At the r2SCAN+rVV10, quasi-harmonic to first order level, stage-1 LiC6 shows a r²SCAN orientation-averaged coefficient of linear thermal expansion at room temperature of 14.2 ppm/K, a mean α_L (r²SCAN, 300–1000 K) of 17.8 ppm/K, a r2SCAN Grüneisen parameter γ at room temperature of 1.26 and a r2SCAN thermal pressure coefficient at room temperature of 2.72 MPa/K.

At the r2SCAN+rVV10 level, SnBi8Se (I4, #79) shows a formation energy from the elements of -0.03 eV atom⁻¹.

According to DFT (r2SCAN), Ir2Pt4InSn (P4/mmm, #123) has a mass density of 18.23 g/cc, a decomposition energy ΔE_d (compound minus competing phases) of 147 meV/atom, a cohesive energy of 5.55 eV atom⁻¹ and a DOS at E_F of 0.64 per eV per atom.

At the B3LYP level, Li2Ti3Pt2AuAl3 (Imm2, #44) (remark: without LO-TO splitting) shows a top zone-centre optical mode of 439 1/cm.